DFT results

Crystal & Symmetry & Theory & Mean longitudinal polar phonon [meV] \\
\hline
SrAg$_2$V$_4$O$_{12}$ & P4/nbm, tetragonal & DFT-r2SCAN & 49 \\
TlTbS2 & R-3m & r2SCAN+rVV10 and r2SCAN & 28 \\
AgScSe$_2$ & P$\bar{3}$m1, trigonal & DFT-r2SCAN & 26 \\
chalcopyrite zinc silicon nitride & - & DFT-r2SCAN & 94 \\
P2Te4O13 & P21/c & r2SCAN+rVV10 and r2SCAN & 59 \\
ordered Sc$_{0.5}$Al$_{0.5}$N & Pmc2$_1$, orthorhombic & DFT-r2SCAN & 93 \\
LiSb3O8 & P21/c & DFT-r2SCAN & 73 \\
trirutile-type magnesium ditantalate & - & DFT-r2SCAN & 88 \\